PBE0-D3(BJ)//ωB97X-D3(BJ) run on the reactant complex of the gas-phase silylation Cu(iPr-amd) + Si2H6 → Cu(SiH3) + SiH3N(C(CH3)(NCH(CH3)2))(CH(CH3)2), singlet; iPr-amd: N,N'-diisopropylacetamidinate (remark: not checked against measurements) finished: enthalpy at 298 K relative to the separated reactants = -109.8 kJ/mol
PW6B95-D3(BJ)//ωB97X-D3(BJ) run on product adduct in the gas-phase ligand-exchange reaction of Rh(CH₂CHCH₂)₃ with AlH₃ to give RhH(CH₂CHCH₂)₂ and AlH₂(CH₂CHCH₂), singlet (remark: not checked against measurements) finished: enthalpy at 298 K relative to the separated reactants = -153.6 kJ/mol
PBE0-D3(BJ)//ωB97X-D3(BJ) run on reactant complex of the gas-phase protolysis Ir(C2H4)2Cp + HCl → Ir(C2H4)2Cl + CpH, singlet (remark: not checked against measurements) finished: enthalpy at 298 K relative to the separated reactants = -33.8 kJ/mol
PW6B95-D3(BJ)//ωB97X-D3(BJ) run on reactant complex of the gas-phase oxidative addition IrCp + SiH2Cl2 → IrH(SiHCl2)Cp, triplet (remark: not checked against measurements; strong spin-orbit coupling is left out) finished: enthalpy at 298 K relative to the separated reactants = -115.4 kJ/mol
r2SCAN-D4//ωB97X-D3(BJ) run on product complex of the gas-phase protolysis Ru(EtCp)(dmpd) + CH3OH → Ru(CH3O)(dmpd) + EtCpH, singlet; EtCpH: 1-ethylcyclopentadiene, dmpd: 2,4-dimethylpentadienyl (remark: not checked against measurements) finished: enthalpy at 298 K relative to the separated reactants = 97.4 kJ/mol
r2SCAN-D4//ωB97X-D3(BJ) run on product complex in the MoO₂Cl + SiH₃Cl abstraction channel of the gas-phase MoO₂Cl₂ + SiH₃ reaction, doublet (remark: not checked against measurements) finished: enthalpy at 298 K relative to the separated reactants = -61.6 kJ/mol
PBE0-D3(BJ)//ωB97X-D3(BJ) run on reactant-complex minimum on the gas-phase potential energy surface for HF + cyclo[OSiH₂OSiH₂] → HOSiH₂OSiH₂F, singlet; second reactant: a molecular model of a siloxane ring of two Si; surface modeled: silica (remark: not checked against measurements) finished: enthalpy at 298 K relative to the separated reactants = -31.9 kJ/mol
PBE0-D3(BJ)//ωB97X-D3(BJ) run on intermediate of the gas-phase oxidative addition Ir(MeCp) + CH4 → IrH(MeCp)(CH3), triplet, with both the old and the new bonds (remark: not checked against measurements; strong spin-orbit coupling is left out) finished: enthalpy at 298 K relative to the separated reactants = -78.2 kJ/mol
r2SCAN-D4//ωB97X-D3(BJ) (ωB97X-V for some structures) run on product adduct in the gas-phase ligand-exchange reaction of MoOCl₄ with AlH₃ to give MoH(O)Cl₃ and AlH₂Cl, singlet (remark: not checked against measurements) finished: enthalpy at 298 K relative to the separated reactants = -185.2 kJ/mol
PBE0-D3(BJ)//ωB97X-D3(BJ) run on product complex of the gas-phase silylation RuCp2 + SiH4 → Ru(SiH3)Cp + CpH, singlet (remark: not checked against measurements) finished: enthalpy at 298 K relative to the separated reactants = 32.9 kJ/mol
PBE0-D3(BJ)//ωB97X-D3(BJ) run on the reactant complex of the gas-phase oxidative addition Pt(CH3)2 + H2O → PtH(CH3)2(OH), singlet (remark: not checked against measurements) finished: enthalpy at 298 K relative to the separated reactants = -47.8 kJ/mol
r2SCAN-D4//ωB97X-D3(BJ) run on the reactant complex of the gas-phase silylation CuCl + Si2H6 → Cu(SiH3) + SiH3Cl, singlet (remark: not checked against measurements) finished: enthalpy at 298 K relative to the separated reactants = -141.2 kJ/mol
PBE0-D3(BJ)//ωB97X-D3(BJ) run on reactant-side complex (gas-phase protolysis, MoO₂Cl₂ + N₂H₄ → MoO₂(NH₂NH)Cl + HCl), singlet (remark: not checked against measurements) finished: enthalpy at 298 K relative to the separated reactants = -83.4 kJ/mol
PBE0-D3(BJ)//ωB97X-D3(BJ) run on ligand-exchange intermediate for NbBr₅(g) + Al(C₂H₅)₃(g) → Nb(C₂H₅)Br₄(g) + Al(C₂H₅)₂Br(g), singlet, with both the old and the new bonds (remark: not checked against measurements) finished: enthalpy at 298 K relative to the separated reactants = -78.3 kJ/mol
r2SCAN-D4//ωB97X-D3(BJ) run on reactant complex of the gas-phase ligand exchange Pt(acac)2 + Al(CH3)3 → Pt(acac)(CH3) + Al(acac)(CH3)2, singlet; acac: acetylacetonate (remark: not checked against measurements) finished: enthalpy at 298 K relative to the separated reactants = -58.8 kJ/mol
PBE0-D3(BJ)//ωB97X-D3(BJ) run on reactant complex of the gas-phase abstraction Ru(CH3)Cp(CO)2 + H → Ru(CH2)Cp(CO)2 + H2, doublet (remark: not checked against measurements) finished: enthalpy at 298 K relative to the separated reactants = -0.5 kJ/mol